Computed values

RbNaS [#129], ε_[001] = +0.5%, uniaxial by r2SCAN => energy relative to the unstrained cell 0.050 meV/atom, uniaxial stress, positive in tension 0.128 GPa
Heusler TiCo2Al, ε_[110] = -1%, uniaxial by SevenNet-l3i5 (machine-learned potential) => energy relative to the unstrained cell 0.475 meV/atom, uniaxial stress, positive in tension -1.189 GPa
Sr3Sc2O5S [#123], +2.25% biaxial strain in (001), no Poisson relaxation by r2SCAN => energy relative to the unstrained cell 13.88 meV/atom, mean in-plane stress, positive in tension 5.769 GPa
MgZnSe2 [P-4m2], +1.5% biaxial strain in the (001) plane by WC => energy relative to the unstrained cell 1.874 meV/atom, mean in-plane stress, positive in tension 0.789 GPa
Li2O [Fm-3m], +1.5% uniaxial strain along [001] by PBEsol => energy relative to the unstrained cell 1.144 meV/atom, uniaxial stress, positive in tension 3.044 GPa
GaS [#160], +3% biaxial strain in (0001), no Poisson relaxation by LDA => energy relative to the unstrained cell 15.98 meV/atom, mean in-plane stress, positive in tension 4.110 GPa
Mg2CdZnO4 [#115], (001)-plane biaxial strain: +3% by SCAN => energy relative to the unstrained cell 6.219 meV/atom, mean in-plane stress, positive in tension 2.110 GPa
CaZn7O8 [P3m1], +2.25% biaxial strain in the (10-10) plane, other dimensions held by rigid-ion Morse (force field) => energy relative to the unstrained cell 10.20 meV/atom, mean in-plane stress, positive in tension 5.600 GPa
2H-WSe2 [#194], sheared by +1.2% between the [11-20] and [1-100] axes by r²SCAN+D3(BJ) => energy relative to the unstrained cell 0.748 meV/atom, shear stress 0.971 GPa
2H-AlP, +1.6% biaxial strain in (0001), no Poisson relaxation by AM05 => energy relative to the unstrained cell 6.680 meV/atom, mean in-plane stress, positive in tension 3.166 GPa
stannite Cu2ZnGeSe4 [I-42m], +5.4% shear strain between [001] and [100] by BEEF-vdW => energy relative to the unstrained cell 7.320 meV/atom, shear stress 1.873 GPa
Cd4HgS4Te [Imm2], -1% biaxial strain in the (001) plane by LDA => energy relative to the unstrained cell 0.816 meV/atom, mean in-plane stress, positive in tension -0.502 GPa
2H-WS2 [#194], sheared by +4.5% between the [0001] and [1-100] axes by GFN1-xTB (tight binding) (remark: doubtful: it relaxed to a cell whose proportions differ from the given one's by over 8%) => energy relative to the unstrained cell 1.211 meV/atom, shear stress 0.447 GPa
SnSi6C [#111], (001)-plane biaxial strain: +2.4% by GFN1-xTB (tight binding) => energy relative to the unstrained cell 8.889 meV/atom, mean in-plane stress, positive in tension 3.001 GPa
WC-type NbN, ε_[11-20] = -3%, uniaxial by HSE06 => energy relative to the unstrained cell 18.51 meV/atom, uniaxial stress, positive in tension -19.26 GPa
SnNb2O6 [C2/c], -1.2% uniaxial strain along [100] by r2SCAN => energy relative to the unstrained cell 0.851 meV/atom, uniaxial stress, positive in tension -1.738 GPa
ZrSHCl [#160], ε_[1-100] = +1.2%, uniaxial by LDA => energy relative to the unstrained cell 1.285 meV/atom, uniaxial stress, positive in tension 2.149 GPa
MoN2 [#194], ε_[1-100] = +1.6%, uniaxial by PET-OMat-S (machine-learned potential) => energy relative to the unstrained cell 3.481 meV/atom, uniaxial stress, positive in tension 7.737 GPa
trirutile MgTa2O6, (001)-plane biaxial strain: +3% by PET-OMat-S+D3(BJ) (machine-learned potential) => energy relative to the unstrained cell 20.66 meV/atom, mean in-plane stress, positive in tension 9.185 GPa
Ta2Pb [#139], (110)-plane biaxial strain: -1.2% by MACE-MPA-0 (machine-learned potential) => energy relative to the unstrained cell 5.970 meV/atom, mean in-plane stress, positive in tension -4.286 GPa
TaNbSi2C4 [#156], -4.5% biaxial strain in (10-10), no Poisson relaxation by LDA => energy relative to the unstrained cell 86.25 meV/atom, mean in-plane stress, positive in tension -28.10 GPa
Ruddlesden-Popper Sr2TiO4 [#139], sheared by +1.5% between the [001] and [110] axes by PBEsol => energy relative to the unstrained cell 0.662 meV/atom, shear stress 1.046 GPa
In3Ga5P2As6 [R3m], +1.6% biaxial strain in the (0001) plane by r2SCAN => energy relative to the unstrained cell 5.487 meV/atom, mean in-plane stress, positive in tension 2.206 GPa
Sn3O4 [#14], ε_[001] = +2%, uniaxial by r²SCAN+rVV10 => energy relative to the unstrained cell 1.752 meV/atom, uniaxial stress, positive in tension 1.823 GPa